Simulation summary

We ran r2SCAN on Sn on Ca's site in CaF2 in Fm-3m and found that its distance from the Sn atom to its nearest neighbour, F (charge -4) is 2.42 Å and its displacement of the Sn atom from the lattice site (charge -4) is 0.85 Å.
When Sn_Y in orthorhombic YF3 in Pnma, No. 62 is calculated with DD-RSH-CAM, the distance from the Sn atom to its nearest neighbour, F (charge -3) is 2.19 Å and the displacement of the Sn atom from the lattice site (charge -3) is 0.52 Å.